Simulation summary

Crystal, Symmetry, System, Functional, Remark, Result
molybdenite (MoS2), P63/mmc, nickel interstitial (Ni_i), HSE06 hybrid DFT, a lower state may be missing; this method missed its lab check on levels, PL band width W(300 K) for electron capture by the +1 state 0.23 eV
zinc blende AlP, F-43m, nickel substitutional on aluminum (Ni_Al), HSE06 hybrid DFT, this method missed its lab check on levels, PL band width W(300 K) for electron capture by the 0 state 0.29 eV
ZB InP, -, titanium substitutional on indium (Ti_In), HSE06 hybrid DFT, this method missed its lab check on levels, PL band width W(300 K) for electron capture by the +1 state 0.25 eV
zinc blende CdS, F-43m, chromium substitutional on cadmium (Cr_Cd), DD-RSH-CAM, this method missed its lab check on levels, PL band width W(300 K) for electron capture by the +1 state 0.44 eV
cubic CdTe, -, vanadium substitutional on cadmium, HSE06 hybrid DFT, this method missed its lab check on levels, PL band width W(300 K) for electron capture by the +1 state 0.29 eV
gamma-InSe, -, "germanium substitutional on selenium (Ge_Se), on the 3a site with 3 In neighbours at a mean 2.65 Å", DD-RSH-CAM, -, emission linewidth at 300 K for hole capture by the -1 charge state 0.26 eV
α-BeO, -, ruthenium interstitial (Ru_i), HSE06 hybrid DFT, a lower state may be missing; this method missed its lab check on levels, emission linewidth at 300 K for hole capture by the +1 charge state 0.98 eV
CuAu-ordered Ga0.5Al0.5As, -, "zinc interstitial (Zn_i), an ordered alloy", HSE06 hybrid DFT, a lower state may be missing; a charge may not be stable; this method missed its lab check on levels, emission linewidth at 300 K for hole capture by the +1 charge state 0.21 eV